Calculated properties

formula; space group; theory; result
CuAgAl2; Cmcm, orthorhombic; r²SCAN; "width of hyperbolic range 0.00 eV; mean interband ε2 from 800 to 2500 nm 50"
C6H14N2; P21/c, monoclinic; r2SCAN+rVV10; "electrons per atom (filled shells, C 2p) 3.0; band centre from the valence band top (filled shells, C 2p) -5.53 eV; electrons per atom (filled shells, H 1s) 0.7; band centre from the valence band top (filled shells, H 1s) -5.48 eV; electrons per atom (filled shells, N 2p) 3.4; band centre from the valence band top (filled shells, N 2p) -3.95 eV"